[LDA] Cu4MnCdSn2S8 (space group Amm2): ΔH_f = -0.46 eV per atom
[LDA] hexagonal ordered In0.5Ga0.5Se (space group P63mc), 2D sheet, 1 monolayer (remark: doubtful: it includes the strain energy of another functional's geometry): ΔH_f = -0.47 eV per atom
[LDA] rhombohedral In5NAs4 (space group R3m) (remark: doubtful: it includes the strain energy of another functional's geometry): ΔH_f = -0.04 eV per atom
[PW91] orthorhombic BaSi6 (space group Cmcm): ΔH_f = -0.13 eV per atom
[LDA] zinc blende boron arsenide (remark: doubtful: it includes the strain energy of another functional's geometry): ΔH_f = -0.03 eV per atom
[rSCAN] W2Mo2S7Se (space group P3m1) (remark: doubtful: it includes the strain energy of another functional's geometry): ΔH_f = -0.94 eV per atom
[PET-OMat-S+D3(BJ) (machine-learned potential)] rhombohedral Al7GaTe4Se4 (space group R3m): ΔH_f = -0.43 eV per atom
[PBE] K2Na2H4SeS3 (space group Cm): ΔH_f = -0.69 eV per atom
[PBE+D3] SnSe2 (space group P6222) (remark: doubtful: it includes the strain energy of another functional's geometry): ΔH_f = -0.08 eV per atom [expt.: SnSe2 (P-3m1): formation enthalpy = -124.7 kJ/mol (298 K)]
[PW91] cubic zirconium silicate (space group F-43m) (remark: doubtful: it includes the strain energy of another functional's geometry): ΔH_f = -3.12 eV per atom [expt.: ZrSiO4 (phase not stated): formation enthalpy = -2036 kJ/mol (298 K)]
[MACE-MPA-0+D3(BJ) (machine-learned potential)] tetragonal NaAgO (space group I4/mmm): ΔH_f = -0.90 eV per atom
[r2SCAN] tetragonal Ni6TlAlN2 (space group P4/mmm): ΔH_f = -0.11 eV per atom
[rev-vdW-DF2] orthorhombic Al2In2Sb3N (space group Cmm2): ΔH_f = -0.07 eV per atom
[LDA] 1T-platinum diselenide (remark: doubtful: it includes the strain energy of another functional's geometry): ΔH_f = -0.36 eV per atom
[LDA] monoclinic ordered BaI0.25Cl1.75 (space group Pm): ΔH_f = -2.74 eV per atom
[PET-MAD-S 1.6 (machine-learned potential)] orthorhombic TiNb2CN2 (space group Imm2): ΔH_f = -1.26 eV per atom